Simulation summary

LDA predicts that CaMgSn2O6 (Imm2) (remark: doubtful: it includes the strain energy of another functional's geometry) has an energy of mixing from CaSnO3 and MgSnO3 in the Imma structure of 12.46 meV/atom.